{"formula": "non-crystalline In–Ga–Zn oxide with [In]:[Ga]:[Zn] = 2:3:1", "case": "O atom (neighbours Ga at 1.85 Å (which has 4 O), Ga at 1.91 Å (4 O), In at 2.29 Å (5 O); 1.82 Å from the defect) at an O vacancy (charge +2; the missing O was bonded to 1 In, 2 Ga and 1 Zn; nearest metals Ga at 1.9 Å, Ga at 2.2 Å, Zn at 2.3 Å, In at 2.7 Å and Ga at 3.0 Å), 1 eV broadening, energy scale calibrated to ZnO's measured peak", "xc": "LAK with a full core hole on r2SCAN geometries", "remark": "not checked against measurements; a learned potential made the glass", "O K-edge σ_abs at peak 1 of 4 [Mb]": 1.03, "X-ray absorption cross-section σ at the 2nd of 4 O K-edge peaks [Mb]": 0.80, "peak absorption cross section σ_peak at the oxygen K edge (3rd peak out of 4) [Mb]": 0.56, "O K-edge XAS peak cross-section (peak 4 of 4) [Mb]": 0.41}
{"formula": "amorphous In-Ga-Zn oxide (In:Ga:Zn = 1:3:6)", "case": "O atom (neighbours Zn at 1.96 Å (which has 4 O), Zn at 1.97 Å (4 O), Ga at 2.01 Å (5 O), In at 2.13 Å (5 O)), defect-free, quenched sample 5, 1 eV broadening, energy scale calibrated to ZnO's measured peak", "xc": "LAK with a full core hole on r2SCAN geometries", "remark": "not checked against measurements; a learned potential made the glass", "O K-edge σ_abs at peak 1 of 5 [Mb]": 1.06, "X-ray absorption cross-section σ at the 2nd of 5 O K-edge peaks [Mb]": 0.66, "peak absorption cross section σ_peak at the oxygen K edge (3rd peak out of 5) [Mb]": 0.68, "O K-edge XAS peak cross-section (peak 4 of 5) [Mb]": 0.60, "O K-edge XAS peak cross-section (peak 5 of 5) [Mb]": 0.41}
{"formula": "non-crystalline In–Ga–Zn oxide with [In]:[Ga]:[Zn] = 4:1:1", "case": "mean spectrum of 8 random O atoms, defect-free, quenched sample 5, 1 eV broadening, energy scale calibrated to ZnO's measured peak", "xc": "LAK with a full core hole on r2SCAN geometries", "remark": "not checked against measurements; a learned potential made the glass", "O K-edge σ_abs at peak 1 of 2 [Mb]": 0.94, "X-ray absorption cross-section σ at the 2nd of 2 O K-edge peaks [Mb]": 0.77}
{"formula": "a-InZnO (In:Zn = 5:1)", "case": "O atom (of a hydroxyl; neighbours In at 2.14 Å (which has 5 O), In at 2.22 Å (6 O), In at 2.33 Å (5 O); H at 1.001 Å; 1.0 Å from the defect) at interstitial H (charge +1; as a hydroxyl; nearest metals In at 2.5 Å, In at 2.6 Å, In at 2.7 Å, In at 2.9 Å and In at 3.0 Å), 1 eV broadening, energy scale calibrated to ZnO's measured peak", "xc": "LAK with a full core hole on r2SCAN geometries", "remark": "not checked against measurements; a learned potential made the glass", "O K-edge σ_abs at peak 1 of 2 [Mb]": 0.92, "X-ray absorption cross-section σ at the 2nd of 2 O K-edge peaks [Mb]": 1.41}
{"formula": "non-crystalline In–Ga–Zn oxide with [In]:[Ga]:[Zn] = 1:4:1", "case": "O atom (of a hydroxyl; neighbours Ga at 1.89 Å (which has 4 O), In at 2.35 Å (6 O), Zn at 2.38 Å (5 O); H at 0.970 Å; 0.97 Å from the defect) at interstitial H (charge +1; as a hydroxyl; nearest metals Ga at 2.4 Å, In at 2.7 Å, Ga at 3.0 Å, Zn at 3.1 Å and Ga at 3.4 Å), 1 eV broadening, energy scale calibrated to ZnO's measured peak", "xc": "r2SCAN with a full core hole", "remark": "not checked against measurements; a learned potential made the glass", "O K-edge σ_abs at peak 1 of 2 [Mb]": 1.53, "X-ray absorption cross-section σ at the 2nd of 2 O K-edge peaks [Mb]": 0.79}
{"formula": "non-crystalline In–Ga–Zn oxide with [In]:[Ga]:[Zn] = 2:1:3", "case": "O atom (neighbours In at 2.00 Å (which has 6 O), In at 2.10 Å (6 O), In at 2.10 Å (5 O); 3.4 Å from the defect) at an O vacancy (charge 0; the missing O was bonded to 2 In and 2 Zn; nearest metals Zn at 1.6 Å, In at 1.7 Å, In at 2.4 Å, Zn at 2.4 Å and Zn at 3.7 Å), 1 eV broadening, energy scale calibrated to ZnO's measured peak", "xc": "r2SCAN with half a core hole", "remark": "not checked against measurements; a learned potential made the glass", "O K-edge σ_abs at peak 1 of 3 [Mb]": 1.01, "X-ray absorption cross-section σ at the 2nd of 3 O K-edge peaks [Mb]": 0.93, "peak absorption cross section σ_peak at the oxygen K edge (3rd peak out of 3) [Mb]": 0.46}
{"formula": "amorphous Ga-Zn oxide (Ga:Zn = 5:1)", "case": "O atom (neighbours Ga at 1.84 Å (which has 4 O), Ga at 1.85 Å (4 O), Ga at 2.02 Å (4 O)), defect-free, quenched sample 5, 1 eV broadening, energy scale calibrated to ZnO's measured peak", "xc": "LAK with a full core hole on r2SCAN geometries", "remark": "not checked against measurements; a learned potential made the glass", "O K-edge σ_abs at peak 1 of 3 [Mb]": 1.05, "X-ray absorption cross-section σ at the 2nd of 3 O K-edge peaks [Mb]": 1.04, "peak absorption cross section σ_peak at the oxygen K edge (3rd peak out of 3) [Mb]": 0.84}
{"formula": "a-InGaO (In:Ga = 1:2)", "case": "O atom (neighbours Ga at 1.81 Å (which has 4 O), Ga at 1.95 Å (5 O), In at 2.22 Å (6 O); 2.66 Å from the defect) at an O vacancy (charge 0; the missing O was bonded to 1 In and 3 Ga; nearest metals Ga at 1.6 Å, Ga at 1.7 Å, Ga at 2.3 Å, In at 2.7 Å and Ga at 3.2 Å), 1 eV broadening, energy scale calibrated to ZnO's measured peak", "xc": "LAK with a full core hole on r2SCAN geometries", "remark": "not checked against measurements; a learned potential made the glass", "O K-edge σ_abs at peak 1 of 4 [Mb]": 0.84, "X-ray absorption cross-section σ at the 2nd of 4 O K-edge peaks [Mb]": 0.83, "peak absorption cross section σ_peak at the oxygen K edge (3rd peak out of 4) [Mb]": 0.64, "O K-edge XAS peak cross-section (peak 4 of 4) [Mb]": 0.40}
{"formula": "a-InGaO (In:Ga = 1:5)", "case": "O atom (neighbours Ga at 1.82 Å (which has 4 O), Ga at 1.89 Å (4 O), Ga at 2.12 Å (5 O); 2.59 Å from the defect) at an O vacancy (charge 0; the missing O was bonded to 3 Ga; nearest metals Ga at 1.4 Å, Ga at 1.7 Å, Ga at 2.1 Å, Ga at 3.1 Å and Ga at 3.6 Å), 1 eV broadening, energy scale calibrated to ZnO's measured peak", "xc": "r2SCAN with half a core hole", "remark": "not checked against measurements; a learned potential made the glass", "O K-edge σ_abs at peak 1 of 3 [Mb]": 0.47, "X-ray absorption cross-section σ at the 2nd of 3 O K-edge peaks [Mb]": 1.07, "peak absorption cross section σ_peak at the oxygen K edge (3rd peak out of 3) [Mb]": 0.89}
{"formula": "non-crystalline In–Ga–Zn oxide with [In]:[Ga]:[Zn] = 2:1:1", "case": "O atom (neighbours Ga at 1.85 Å (which has 3 O), Zn at 1.93 Å (5 O), In at 2.07 Å (5 O); 2.33 Å from the defect) at an O vacancy (charge 0; the missing O was bonded to 1 In and 2 Ga; nearest metals Ga at 1.1 Å, Ga at 1.7 Å, In at 2.6 Å, In at 3.0 Å and Zn at 3.3 Å), 1 eV broadening, energy scale calibrated to ZnO's measured peak", "xc": "r2SCAN with a full core hole", "remark": "not checked against measurements; a learned potential made the glass", "O K-edge σ_abs at peak 1 of 5 [Mb]": 0.47, "X-ray absorption cross-section σ at the 2nd of 5 O K-edge peaks [Mb]": 0.95, "peak absorption cross section σ_peak at the oxygen K edge (3rd peak out of 5) [Mb]": 0.74, "O K-edge XAS peak cross-section (peak 4 of 5) [Mb]": 0.82, "O K-edge XAS peak cross-section (peak 5 of 5) [Mb]": 0.46}
{"formula": "a-GaZnO (Ga:Zn = 1:1)", "case": "O atom (neighbours Ga at 1.84 Å (which has 4 O), Ga at 1.89 Å (4 O), Zn at 2.03 Å (4 O)), defect-free, quenched sample 8, 1 eV broadening, energy scale calibrated to ZnO's measured peak", "xc": "r2SCAN with half a core hole", "remark": "not checked against measurements; a learned potential made the glass", "O K-edge σ_abs at peak 1 of 3 [Mb]": 1.28, "X-ray absorption cross-section σ at the 2nd of 3 O K-edge peaks [Mb]": 1.22, "peak absorption cross section σ_peak at the oxygen K edge (3rd peak out of 3) [Mb]": 0.51}
{"formula": "a-InZnO (In:Zn = 1:5)", "case": "O atom (of a hydroxyl; neighbours Zn at 1.99 Å (which has 5 O), Zn at 2.03 Å (4 O), Zn at 2.15 Å (5 O); H at 0.967 Å; 0.97 Å from the defect) at interstitial H (charge +1; as a hydroxyl; nearest metals Zn at 2.2 Å, Zn at 2.3 Å, Zn at 2.5 Å, Zn at 2.8 Å and Zn at 2.9 Å), 1 eV broadening, energy scale calibrated to ZnO's measured peak", "xc": "r2SCAN with half a core hole", "remark": "not checked against measurements; a learned potential made the glass", "O K-edge σ_abs at peak 1 of 3 [Mb]": 0.77, "X-ray absorption cross-section σ at the 2nd of 3 O K-edge peaks [Mb]": 1.22, "peak absorption cross section σ_peak at the oxygen K edge (3rd peak out of 3) [Mb]": 0.85}